DFT results

1. KSr2AsCl2 (P-6m2): PBE+D2 hole conductivity effective mass (directional harmonic mean) 0.696 m₀
2. Ga<sub>2</sub>SeS, two-dimensional crystal, -0.5% in-plane biaxial strain: HSE06@PBE (remark: doubtful) ionization potential 6.63 eV
3. Ge<sub>3</sub>Si<sub>5</sub> (Amm2), -2.4% uniaxial deformation along [010]: GFN1-xTB (tight binding) (remark: without LO-TO splitting) top zone-centre optical mode 437 1/cm
4. Ge<sub>5</sub>SiN<sub>8</sub> (F-43m): HSE06@PBE calculated band-gap energy 3.17 eV
5. CaCu5-type lanthanum pentanickel, -0.8% equibiaxial strain in (0001): WC density of states within about 0.2 eV of the Fermi energy 1.044 states/eV per atom, spin polarisation of the electronic states near the Fermi level -18.67 %, max. atomic spin moment m<sub>s</sub> 0.283 Bohr magnetons
6. RbZnScN<sub>2</sub> (P-4m2): DFT (PBE) average electron effective mass 0.28 m₀
7. MgZnO<sub>2</sub> (P3m1), -3% equibiaxial strain in (0001): rigid-ion Morse (force field) V/N 11.6 A^3/atom
8. TiPdSi<sub>4</sub> (Amm2), lattice fixed to that of TiNiSi<sub>4</sub>: DFT-LDA density of states within about 0.2 eV of the Fermi energy 0.564 states/eV per atom